PBEsol run on MgZn3Si2O8 (space group Imm2), Au substituting for Mg, 1 in 4 finished: total magnetization of the cell = 1 Bohr magnetons, max. atomic spin moment ms = 0.245 Bohr magnetons